Formula	System	Theory	Result
transition state no. 3 for aqueous Ga-O bond cleavage of the Ga₂O₃ cluster model Ga(OH)F(H₂O)-OGa(OH)₂(H₂O) by HF with a H₃O⁺ ion	3 further explicit waters, etchant at 1 mol/L, its parts already together, a path on which the metal first binds the new group; at this point: Ga-O breaks	B3LYP-D4/C-PCM	Ga–O distance to the leaving group 3.343 Å; imaginary-mode frequency νi (magnitude) 110 cm^-1
intermediate in the aqueous cleavage of the Ga-O bond of GaCl2(H2O)-OGa(OH)2(H2O) (a cluster model of Ga2O3) by H2O2 (keeping its O-O bond)	3 further explicit waters, etchant at 1 mol/L, a path on which the metal first binds the new group; at this point: with the bond whole and a new group other than water on the metal	B3LYP-D4/C-PCM	Ga–O distance to the leaving group 1.887 Å